Computed values

(100)-oriented tetragonal MgHf2Ni2 surface (P4/mbm, no. 127), d_slab = 3.6 Å / rMS-RPBEl (remark: doubtful: it includes the strain energy of another functional's geometry) / E_surf: 1.9 J m⁻²
(010)-oriented orthorhombic LaRu2B2 surface (Fddd, no. 70), d_slab = 9.1 Å / HSE03 (remark: doubtful: it includes the strain energy of another functional's geometry) / E_surf: 2.1 J m⁻²
orthorhombic NiGe (Pnma), (001) surface, 11.5 Å film / rev-vdW-DF2 (remark: doubtful: it includes the strain energy of another functional's geometry) / E_surf: 1.6 J m⁻²
(001)-oriented orthorhombic Sc3MnC3 surface (Cmcm, no. 63), d_slab = 11.7 Å / BEEF-vdW (remark: doubtful: it includes the strain energy of another functional's geometry) / E_surf: 1.4 J m⁻²
YPt2Cu (I4/mmm), (100) surface, 4.1 Å film / r²SCAN+SOC / E_surf: 1.6 J m⁻²
LaZrCu (Cmcm), (001) surface, 9.9 Å film / BLYP (remark: doubtful: it includes the strain energy of another functional's geometry) / E_surf: 1.0 J m⁻²
(11-20)-oriented rhombohedral In4AlAs3Sb2 surface (R3m, no. 160), d_slab = 8.7 Å / DFT (PBEsol) / E_surf: 0.4 J m⁻²
(100)-oriented orthorhombic Rb2MgClBr3 surface (Immm, no. 71), d_slab = 5.0 Å / PET-OMAD-S (machine-learned potential) / E_surf: 0.1 J m⁻²
(0001)-oriented trigonal Fe7Co2 surface (P-3m1, no. 164), d_slab = 14.6 Å / r2SCAN meta-GGA / E_surf: 3.1 J m⁻²
(001)-oriented orthorhombic Ru6Al5P surface (Immm, no. 71), d_slab = 6.3 Å / r2SCAN meta-GGA / E_surf: 2.4 J m⁻²
(100)-oriented tetragonal ZrMo4 surface (I4/m, no. 87), d_slab = 3.6 Å / DFT (PBEsol) / E_surf: 2.9 J m⁻²
(110)-oriented tetragonal Mg2NbPd3 surface (P4/mmm, no. 123), d_slab = 4.1 Å / PET-MAD-S 1.6 (machine-learned potential) / E_surf: 1.6 J m⁻²
(110)-oriented tetragonal Mg4ZrZn5 surface (P4/mmm, no. 123), d_slab = 4.5 Å / PET-OMat-S (machine-learned potential) / E_surf: 0.8 J m⁻²
(101)-oriented tetragonal PtCuGa4 surface (P4/mmm, no. 123), d_slab = 10.1 Å / SevenNet-l3i5 (machine-learned potential) / E_surf: 0.6 J m⁻²
(11-20)-oriented trigonal Cs2KI3 surface (P-3m1, no. 164), d_slab = 5.2 Å / r2SCAN meta-GGA / E_surf: 0.1 J m⁻²
(010)-oriented orthorhombic HgZn2S3 surface (Fdd2, no. 43), d_slab = 5.9 Å / DFT (PBEsol) / E_surf: 0.4 J m⁻²